GeSiO4 (Cmmm); r²SCAN+D3(BJ); theoretical direct band gap 4.159 eV
HgZnSe2 (P3m1), (11-20) slab, 4.2 Å slab; PBE; theoretical direct band gap 1.921 eV